DFT results

SnSc2SrO6 (R32); SevenNet-0 (machine-learned potential); frequency of the lowest Γ-point optical mode (negative values denote imaginary frequencies) -184.1 1/cm
zinc germanium nitride (R3m), pressure: 7.5 GPa; GGA-PBEsol; frequency of the lowest Γ-point optical mode (negative values denote imaginary frequencies) 115.0 1/cm